Calculated properties

* Mn4PdPtNi4 (P4/m): PET-OMat-S (machine-learned potential) (remark: without LO-TO splitting) highest Γ-point phonon frequency 267 cm-1
* Ta3W3Ru2 (#71): DFT-PBEsol (remark: without LO-TO splitting) highest Γ-point phonon frequency 223 cm-1
* Mg2HgS2Te (#8): DFT-PBEsol (remark: without LO-TO splitting) highest Γ-point phonon frequency 351 cm-1
* Ca8Rh (Fm-3m): PET-OMat-S (machine-learned potential) (remark: without LO-TO splitting) highest Γ-point phonon frequency 210 cm-1
* CdInAsS (R3m): DFT-r2SCAN (remark: without LO-TO splitting) highest Γ-point phonon frequency 275 cm-1
* Ti2Au3 (#63): PET-OMat-S (machine-learned potential) (remark: without LO-TO splitting) highest Γ-point phonon frequency 224 cm-1
* ordered Hf0.5Zr0.5GeO4 (#111): DFT-PBEsol (remark: without LO-TO splitting) highest Γ-point phonon frequency 813 cm-1
* HfSiSe (P4/nmm), +1% biaxial strain in the (100) plane: DFT-r2SCAN (remark: without LO-TO splitting) highest Γ-point phonon frequency 336 cm-1
* CoGa2O6 (#58): PET-OMat-S (machine-learned potential) (remark: without LO-TO splitting) highest Γ-point phonon frequency 634 cm-1
* Nb5WC3N3 (#156): PET-OMAD-S (machine-learned potential) (remark: without LO-TO splitting) highest Γ-point phonon frequency 703 cm-1
* Ba2LaBiO6 (R-3): MACE-MPA-0+D3(BJ) (machine-learned potential) (remark: without LO-TO splitting) highest Γ-point phonon frequency 644 cm-1
* Hg3ZnS2Se2 (P3m1): DFT-PBEsol (remark: without LO-TO splitting) highest Γ-point phonon frequency 274 cm-1
* Cd5Hg2Se2Te5 (#160): SevenNet-l3i5+D3(BJ) (machine-learned potential) (remark: without LO-TO splitting) highest Γ-point phonon frequency 183 cm-1
* Li2HgGeS2Se2 (#42): PET-MAD-S 1.6 (machine-learned potential) (remark: without LO-TO splitting) highest Γ-point phonon frequency 397 cm-1
* Co5Ni3Cu2 (#38): SevenNet-l3i5 (machine-learned potential) (remark: without LO-TO splitting) highest Γ-point phonon frequency 303 cm-1
* C4H12Br4FeP (F-43m), +2% biaxial strain in the (001) plane, other dimensions held: HSE06+D3 (remark: without LO-TO splitting) highest Γ-point phonon frequency 3150 cm-1